Simulation summary

crystal; system; functional; remark; result
adsorbate-free m-HfO2(-111); ligand transfer O* + MoF6 → O-MoF5* + F*, which hands F to a top Hf atom (originally bonded to 6 O), 1.31 nm² slab cell; rev-vdW-DF2//r²SCAN+rVV10; "not checked against measurements; a halogen has also taken the site of a surface O"; energy change of reaction from isolated reactants to product, best site found -3.21 eV
amorphous SiO2 with 4.1 OH per nm²; "etch step (*O)SiF3 + HF(g) + NH3(g) → *OH + NH3(g) + SiF4(g) (HF breaking the last Si-O back bond, with NH3 as the proton's relay; once the site has reacted with 1 HF), at a site where one Si atom starts bonded to F at 1.56, F at 1.57, F at 1.57, O at 1.59 Å, 1.45 nm² cell"; RPBE//r²SCAN+rVV10; "not checked against measurements; one patch of a glass that a learned potential made; one site of one small amorphous model; the surface is metastable, as it has a lower form"; "ΔE_rxn (separated reactants → separated products) -0.40 eV; energy of the separated products relative to the separated reactants, at the most favourable site found -0.55 eV"